First-principles data

## zinc-blende Ge0.5Si0.5, Au(Si) defect
r²SCAN with HSE06 band edges results
remark: further charges may be stable
transition level above valence band (0/-1): 0.62 eV
transition level below conduction band (0/-1): 0.48 eV

## ordered Hf0.5Zr0.5O2 (space group Pc, #7), Sc(Hf)–W(Hf) pair, ordered alloy
r²SCAN results
remark: some electrons of Sc_Hf–W_Hf(-4) may be the host's own; some electrons of Sc_Hf–W_Hf(-5) may be the host's own
transition level above valence band (-4/-5): 4.65 eV

## ε-silver vanadium oxide (space group C2/m, #12), Va(O) defect, Wyckoff site 4i, x = 0.18, y = 0, z = 0.02
r²SCAN with HSE06 band edges results
remark: further charges may be stable
transition level above valence band (+2/+1): 1.49 eV
transition level below conduction band (+2/+1): 0.41 eV

## AgCuS (copper silver sulfide) (space group Pnma, #62), V(Cu) defect
HSE06 results
transition level above valence band (0/-1): 0.03 eV
transition level below conduction band (0/-1): 1.19 eV